## Bi₄Ni₆O₁₉ (space group I23), neutral oxygen vacancy
r²SCAN results
M_tot(with vacancy) − M_tot(pristine): 0.00 Bohr magnetons

## InLi₄S₈SbZn₂ (space group P222)
r2SCAN+rVV10 results
total magnetic moment per atom: 0.00 μ_B/atom

## RuSn (space group P2₁3)
r2SCANh results
formation energy per atom: -0.12 eV atom⁻¹

## AgGaSe₄Zn₂ (space group I-42m)
r²SCAN results
remark: no self-trapped carrier was found
stabilisation energy of the self-trapped hole relative to the delocalised hole: 0.00 eV

## NaSn2(PO4)3 (space group R-3)
r²SCAN results
ρ: 3.80 g/cc
E_hull (compound itself excluded from the hull): -33 meV/atom
cohesive energy (E_coh): 5.15 eV atom⁻¹

## As₄Cu₆Mg₂Na₄S₁₃ (space group I-42m)
HSE06 results
calculated smallest direct gap: 2.46 eV
ρ: 3.14 g/cc
E_hull (compound itself excluded from the hull): 44 meV/atom

## CaPrGe3 (space group Cmcm), (111) surface
r²SCAN results
surface energy γ: 0.61 J m-2

## BaTh2Sb2S (space group P4/nmm)
r2SCAN+rVV10 results
ρ: 7.60 g/cc
cohesive energy (E_coh): 5.45 eV atom⁻¹
DOS at the Fermi level: 0.534 per eV per atom